According to PBEsol, Si: silicon with 4 C added, structure eb903f has an energy relative to the initial configuration of 0.54 eV.